Calculated properties

Task: estimate the r²SCAN result for Ag2ZnGeS4 (space group I-42m).
Answer: volume 21.4 Å³ per atom

Q: What does HSE give for Mn2GaSi (space group Immm)?
A: The density of states within about 0.4 eV of the Fermi level is 0.464 states/eV per atom, the spin polarisation near the Fermi level is -39.08 % and the largest spin moment on one atom is 4.138 μB.

Q: What does rMS-RPBEl give for LuCoPO (space group P4/nmm)?
A: The density of states within about 0.2 eV of the Fermi level is 0.224 states/eV per atom, the spin polarisation near the Fermi level is 36.22 % and the largest spin moment on one atom is 0.504 μB.

Task: estimate the r2SCANh+SOC result for Hg3Zn4S7 (space group I-4m2).
Answer: calculated band gap 1.66 eV